Sb2S2Se (#166), P = 3 GPa / CHGNet 0.3.0+D3(BJ) (machine-learned potential) (remark: doubtful: it relaxed to a cell whose proportions differ from the given one's by over 8%) / lowest optical phonon at the zone centre (negative if imaginary) 46.99 cm⁻¹
Al4S4TeSe (#44) / DFT (PBEsol) / lowest optical phonon at the zone centre (negative if imaginary) 54.94 cm⁻¹ / mean electronic relative permittivity 5.398 / long-wavelength refractive index (mean over directions) 2.323
ordered Sn0.75Si0.25 (#51) / HSE06 hybrid DFT / lowest optical phonon at the zone centre (negative if imaginary) 40.70 cm⁻¹
Cd2SnPbGe2P2As2 (#1) / MACE-MPA-0 (machine-learned potential) / lowest optical phonon at the zone centre (negative if imaginary) 29.34 cm⁻¹
Si4GeC3 (#215), -1.6% biaxial strain parallel to (001) / optB88-vdW / lowest optical phonon at the zone centre (negative if imaginary) 215.7 cm⁻¹
InSiTe3 (#162), +0.8% biaxial strain parallel to (0001) / rVV10 / lowest optical phonon at the zone centre (negative if imaginary) 25.44 cm⁻¹
Ag2HgGeTe4 (I-42m) / PET-OMat-S+D3(BJ) (machine-learned potential) / lowest optical phonon at the zone centre (negative if imaginary) 14.97 cm⁻¹
H (P63/mmc) / DFT-LDA / lowest optical phonon at the zone centre (negative if imaginary) -196.6 cm⁻¹
Ga3P2As (#119), -2% biaxial strain parallel to (001) / r2SCAN meta-GGA / lowest optical phonon at the zone centre (negative if imaginary) 88.39 cm⁻¹
BaTiF6 (#166), +2.4% uniaxial deformation along [11-20], cell otherwise fixed / DFT (PBEsol) / lowest optical phonon at the zone centre (negative if imaginary) 29.22 cm⁻¹ / mean electronic relative permittivity 2.655 / long-wavelength refractive index (mean over directions) 1.629
C2H6Zn (#14), P = 2 GPa / HSE06+D3 / lowest optical phonon at the zone centre (negative if imaginary) 63.81 cm⁻¹
SrTiN2 (R-3m) / DFT (PBEsol) / lowest optical phonon at the zone centre (negative if imaginary) -137.1 cm⁻¹
InGa3P3Sb (#156), -0.8% biaxial strain parallel to (11-20) / DFT (PBEsol) / lowest optical phonon at the zone centre (negative if imaginary) 39.29 cm⁻¹
LiNbO3-type MgTiO3, -1% biaxial strain parallel to (10-10) / r2SCAN meta-GGA / lowest optical phonon at the zone centre (negative if imaginary) 252.8 cm⁻¹ / mean electronic relative permittivity 4.725 / long-wavelength refractive index (mean over directions) 2.174 [experiment: unstrained MgTiO3 (geikielite (hexagonal), R-3): refractive index = 2.19 (mean index)]
V3TaRu2 (#123) / PET-OMAD-S (machine-learned potential) / lowest optical phonon at the zone centre (negative if imaginary) 102.6 cm⁻¹
C2F4 (P21/c) / DFT-LDA / lowest optical phonon at the zone centre (negative if imaginary) 66.56 cm⁻¹